Simulation summary

Crystal; Symmetry; Theory; Remark; Formation energy per atom [eV per atom]
ordered Hf1.5Ti0.5Pd; P4mm, no. 99; HSE06 hybrid DFT; doubtful: it includes the strain energy of another functional's geometry; -0.54
silver lanthanum molybdate (LaAgMo2O8); I-4, no. 82; r2SCAN meta-GGA; -; -2.35